| Compound | Symmetry | Case | lab value | Method | Result |
|---|---|---|---|---|---|
| PbGe$_3$O$_8$ | Cmmm | - | - | MACE-MPA-0 (machine-learned potential) | mean atomic volume 10.9 Å³ per atom |
| HfO2 | P42/nmc | at 6 GPa | HfO2 (phase not stated) at ambient pressure: density 10.2 g/cm³ | DFT (LDA) | a-axis lattice constant 3.503 Å; c lattice constant 5.017 Å; volumetric mass density 11.36 g/cm^3; nearest-neighbor distance averaged over all atoms 2.050 Å; shortest bond length from O to its first coordination sphere 2.050 Å; largest O–ligand distance in the first coordination shell 2.508 Å |
| infinite-layer CaCuO$_2$ | - | - | - | DFT-PBE | near-Fermi-level density of states (DOS, window half-width ≈ 0.2 eV) 0.185 states/eV per atom; Fermi-surface average of v$_F$ 6.482 10⁵ m/s |
| delta-titanium nitride | - | - | shear modulus 173 GPa (Brillouin scattering), Young's modulus 350 GPa, C11 631 GPa (cubic), C12 165 GPa (cubic), C44 163 GPa (cubic) | GFN1-xTB (tight binding) | G$_H$ 101.3 GPa; VRH Young's modulus 265.7 GPa; elastic stiffness c11 369.2 GPa; elastic stiffness c12 167.2 GPa; elastic stiffness c44 101.5 GPa |
| ordered Ge$_{0.75}$Si$_{0.25}$O$_2$ | P2/m | +2.4% (010) biaxial strain, out-of-plane dimension fixed | - | PBE+D3(BJ) | harmonic mean of the directional hole effective masses 1.394 mₑ |
| Sr2HfZrO6 | Pmma | - | - | DFT-PBE | ΔE$_f$ -3.36 eV/atom |
| ordered Sn$_{0.25}$Ge$_{0.5}$Si$_{0.25}$O$_2$ | Immm | - | - | rigid-ion Morse (force field) | frequency of the lowest Γ-point optical mode (negative values denote imaginary frequencies) -165.3 cm-1 |
| ordered W$_{0.5}$Mo$_{0.5}$Te$_2$ | P2$_1$/m | - | - | DFT-PBE | near-Fermi-level density of states (DOS, window half-width ≈ 0.4 eV) 0.326 states/eV per atom |
| Rb$_2$PtC$_2$ | P$\bar{3}$m1 | keeping the K$_2$PtC$_2$ lattice | - | DFT-PBEsol | electron band mass 0.29 mₑ |
| In2TeS | R-3m | - | - | DFT-PBEsol | near-Fermi-level density of states (DOS, window half-width ≈ 0.2 eV) 0.469 states/eV per atom; Fermi-surface average of v$_F$ 7.537 10⁵ m/s |
| Si$_2$CGe | P3m1 | P = 6 GPa | - | GFN1-xTB (tight binding) | mean atomic volume 15.8 Å³ per atom |
| In2PAs | P-4m2 | +2% biaxial strain in the (100) plane | - | DFT (LDA) | c lattice constant 6.048 Å; volumetric mass density 5.197 g/cm^3; nearest-neighbor distance averaged over all atoms 2.574 Å; shortest bond length from In to its first coordination sphere 2.554 Å; largest In–ligand distance in the first coordination shell 2.629 Å; strain perpendicular to the (100) plane -1.337 % |
| Ga$_6$Te$_3$Se$_2$S | - | 2D sheet | - | DFT-PBE | a-axis lattice constant 6.842 Å; nearest-neighbor distance averaged over all atoms 2.516 Å; vertical distance between the top and bottom atoms 4.955 Å; shortest bond length from Te to its first coordination sphere 2.652 Å; largest Te–ligand distance in the first coordination shell 2.653 Å |
| HfSiCSn | P3m1 | keeping the GeSiCSn lattice | - | DFT-PBE | DOS at the Fermi level 0.667 states/eV per atom |
| tin selenide | - | 2D sheet | - | DFT (LDA) | frequency of the lowest Γ-point optical mode (negative values denote imaginary frequencies) 38.24 cm-1 |
| Sc3Y2N5 | I4/mmm | - | - | DFT (LDA) | calculated band gap E$_g$ 0.00 eV |